{"formula": "9R-barium ruthenium trioxide", "sg": "R-3m", "case": "(10-11)-oriented surface", "xc": "r2SCAN", "adsorption energy of the undissociated H2 molecule with the r²SCAN meta-GGA [eV]": -0.62}
{"formula": "SnLa2As", "sg": "Cmcm", "case": "(111)-oriented surface", "xc": "r2SCAN", "adsorption energy of the undissociated H2 molecule with the r²SCAN meta-GGA [eV]": -0.17}
{"formula": "Rb4In2S5", "sg": "P-1", "case": "(100) surface", "xc": "r2SCAN", "adsorption energy of the undissociated H2 molecule with the r²SCAN meta-GGA [eV]": -0.07}
{"formula": "ZrY3N4", "sg": "Cmmm", "case": "(201)-oriented surface", "xc": "r2SCAN", "adsorption energy of the undissociated H2 molecule with the r²SCAN meta-GGA [eV]": -0.11}